Computed values

When W5Mo [Cmmm] is calculated with r2SCAN, the Im ε_inter at ħω = 0.5 eV is 21, the Im ε_inter at ħω = 0.75 eV is 28, the Im ε_inter at ħω = 1 eV is 21, the Im ε_inter at ħω = 1.25 eV is 17, the Im ε_inter at ħω = 1.5 eV is 19 and the Im ε_inter at ħω = 2 eV is 26.